When initially bare β-Si3N4(10-10), after adsorbing 1.5 HCl per nm² (1.32 nm² cell) is calculated with r2SCAN+rVV10 (remark: a rebuilt layer, which a real surface needn't reach; from a provisional projection), the average N-Si back-bond ICOHP before surface modification (bonds that stay intact, surface N that receives 1 added H) is -10.63 eV and the final-state average ICOHP of the unbroken back bonds to Si of surface N atoms having 1 added H neighbours is -8.65 eV.

When 4H-SiC(0001), with one H on each top Si atom, after adsorbing 6.1 HCl per nm² (periodic surface cell, 0.98 nm² in area) is calculated with r2SCAN+rVV10 (remark: a rebuilt layer, which a real surface needn't reach; from a provisional projection; on the hexagonally stacked one of this polytype's two terraces), the average C-Si back-bond ICOHP before surface modification (bonds that stay intact, surface C that receives 1 added H) is -7.08 eV and the final-state average ICOHP of the unbroken back bonds to Si of surface C atoms having 1 added H neighbours is -7.24 eV.

When Si(110), with one H on each top Si atom, after replacing 9.6 H per nm² by F (1.25 nm² cell) is calculated with r2SCAN+rVV10 (remark: from a provisional projection), the avg. ICOHP (Si–Si back bonds, intact), before modification, surface Si binding 1 added F is -5.56 eV and the avg. ICOHP (Si–Si back bonds, intact), after modification, surface Si bound to 1 added F is -5.75 eV.

When the otherwise clean, siloxane-terminated (0001) surface of α-quartz SiO₂ at an adsorbed HBr coverage of 1.4 nm⁻² (periodic surface cell, 1.44 nm² in area) is calculated with r2SCAN+rVV10 (remark: a rebuilt layer, which a real surface needn't reach; from a provisional projection), the average O-Si back-bond ICOHP before surface modification (bonds that stay intact, surface O that receives 1 added H) is -8.95 eV and the final-state average ICOHP of the unbroken back bonds to Si of surface O atoms having 1 added H neighbours is -9.45 eV.

We ran r2SCAN+rVV10 on initially bare CoSi2(111), ending in a Si-Co-Si trilayer, after adsorbing 8.2 H per nm² (1.10 nm² cell) (remark: from a provisional projection) and found that its average Co-Si back-bond ICOHP before surface modification (bonds that stay intact, surface Co that receives 1 added H) is -2.06 eV and its final-state average ICOHP of the unbroken back bonds to Si of surface Co atoms having 1 added H neighbours is -1.88 eV.

When initially bare Si0.5Ge0.5(100), with buckled dimers (p(2×2)), after adsorbing 13.1 Br per nm² (periodic surface cell, 1.23 nm² in area) is calculated with r2SCAN+rVV10 (remark: a rebuilt layer, which a real surface needn't reach; from a provisional projection; one random arrangement of the alloy), the pre-modification ⟨ICOHP(Ge–Si)⟩ over unbroken backbonds of outward-displaced surface Ge coordinated by 1 added Br is -5.12 eV and the post-modification average ICOHP of the intact back-bonds to Si from a raised surface Ge coordinated to 1 added Br is -5.12 eV.